crystal  symmetry  system  method  remark  density of states within about 0.4 eV of the Fermi level [states/eV per atom]
HfW2TiO8  Cmm2  neutral H_i defect, 24-site supercell  LAK  -  0.293
Sc2BiTe  R3m  -  PBEsol  -  0.586
PdNiAgIn2  P3m1  -  LDA  -  0.501
ZrNb2P  Cmcm  -  MS0  -  0.498
CaPt3Si  I4mm  -  HSE06  -  0.225
Sc2ZnAl3  Pmm2  -  PBEsol  doubtful  0.529
Pd9GaSn2  I4mm  neutral Ga_Sn defect (site 2 of 2), 24-site supercell  AM05  -  0.396
TaPt4Zn3  P4/mmm  Ga_Zn defect (site 2 of 2), doped with 16.7% gallium  vdW-DF-cx  -  0.351